| Crystal | Space group | Functional | Remark | Result |
|---|---|---|---|---|
| fluorite-type PtAl$_{2}$ | Fm$\bar{3}$m, #225 | r²SCAN | metallic, and in good metals electrons carry most of the heat | electronic thermal conductivity by Wiedemann Franz at 300 K 110 W/(m K); bulk over shear modulus 3.22; longitudinal sound speed 5.01 km/s; transverse sound speed 2.35 km/s; mean sound speed 2.64 km/s; Debye temperature 305 K; minimum lattice thermal conductivity 0.81 W/(m K) |
| Tl$_{3}$YU$_{2}$Te$_{6}$ | C2/m, #12 | r2SCAN+rVV10 | - | volume 35.2 Å³/atom |
| ScRu$_{2}$Si | Cmcm, #63 | r²SCAN | - | elastic constant (C11) 270 GPa; elastic constant (C12) 144 GPa; elastic constant (C13) 134 GPa; elastic constant (C22) 261 GPa; elastic constant (C23) 152 GPa; elastic constant (C33) 348 GPa |
| Ru$_{2}$MoAl | P4/mmm, #123 | r²SCAN | - | colour CIELAB (L*) 80; colour CIELAB (a*) 0.00; colour CIELAB (b*) 1; colour CIELAB (C*) 1 |